Al1 N1, Be substituting for Al neighboring Li substituting for Al (Be_Al–Li_Al), charge -1, spin 1, about C1 symmetry, nucleus: Al with 4 N at 1.88 to 1.89 Å, 1.89 Å from the atom with the most spin
functional: r²SCAN on HSE06 geometries
remark: the isotropic part lacks core polarization
isotropic ²⁷Al HFCC: -15.2 MHz
²⁷Al dipolar hyperfine coupling b (A∥ = a_iso + 2b): 0.48 MHz

alpha-Al2O3, Zn substituting for Al neighboring an interstitial H atom (Zn_Al–H_i), charge +2, spin 1, about C1 symmetry, nucleus: Al with 6 O at 1.82 to 2.00 Å, 3.25 Å from the atom with the most spin
functional: HSE06
remark: the isotropic part lacks core polarization
isotropic ²⁷Al HFCC: -12.9 MHz
²⁷Al dipolar hyperfine coupling b (A∥ = a_iso + 2b): 0.58 MHz